According to optB88-vdW//r2SCAN+rVV10, tetrakis(dimethylamido)titanium adsorbed on a full inhibitor layer of acetic acid (bound by AcOH + NH2* → C2H3O2* + NH3; 4.3 per nm²) on amorphous Si₃N₄ surface with 4.3 NH₂ nm⁻² and 4.3 NH nm⁻² (surface cell area 1.16 nm²) (remark: not checked against measurements; one patch of a glass that a learned potential made; the slab has a lower form) has a non-dissociative adsorption energy (negative if bound) of -1.12 eV.

According to r2SCAN+rVV10, tricarbonyl(trimethylenemethane)ruthenium adsorbed on a full inhibitor layer of aniline (bound by aniline → C6H6N* + ½ H2; 2.6 per nm²), less one molecule per cell, on bare Mo(110) (1.54 nm² cell) (remark: not checked against measurements; the adsorbed molecule has taken so much charge that it has all but reacted) has a non-dissociative adsorption energy (negative if bound) of -5.31 eV.